Simulation summary

a free-standing (-101) film of 8 cation layers cut from monoclinic (P21/c) HfO2 (at +1.5% biaxial strain, bare) was studied in r²SCAN+rVV10 (remark: not checked against measurements), where its average bond length d_avg of surface O coordinated to 2 metal atoms equals 2.00 angstrom, its average Bader charge of 2-fold coordinated surface O equals -1.29 e, its average bond length d_avg of surface O coordinated to 3 metal atoms equals 2.10 angstrom and its average Bader charge of 3-fold coordinated surface O equals -1.30 e. a free-standing (011) film of 12 cation layers cut from monoclinic (P21/c) ZrO2 (bare) was studied in r²SCAN+rVV10 (remark: not checked against measurements), where its average bond length d_avg of surface O coordinated to 2 metal atoms equals 1.98 angstrom, its average Bader charge of 2-fold coordinated surface O equals -1.21 e, its average bond length d_avg of surface O coordinated to 3 metal atoms equals 2.14 angstrom and its average Bader charge of 3-fold coordinated surface O equals -1.33 e. a substrate-free Hf0.5Zr0.5O2 film with a thickness of 6 cation layers, cut parallel to the (111) plane of the polar Pca21 crystal (polar axis along c, alternating Hf and Zr planes, clean surfaces) was studied in r²SCAN+rVV10 (remark: not checked against measurements), where its average bond length of 2-fold coordinated O at the positive polar surface equals 2.05 angstrom, its average Bader charge of O_2c on the P+ surface equals -1.31 e, its average bond length of 3-fold coordinated O at the positive polar surface equals 2.15 angstrom, its average Bader charge of O_3c on the P+ surface equals -1.34 e, its average bond length of 4-fold coordinated O at the positive polar surface equals 2.18 angstrom and its average Bader charge of O_4c on the P+ surface equals -1.35 e.